Computed values

compound & space group & functional & density of states N(E) averaged over approximately EF ± 0.4 eV [states/eV per atom] \\
\hline
LaAg2Al2 & I4/mmm & PBEsol+D3(BJ) & 0.641 \\
Sc3GeS2 & Immm, no. 71 & HSE06 & 0.252 \\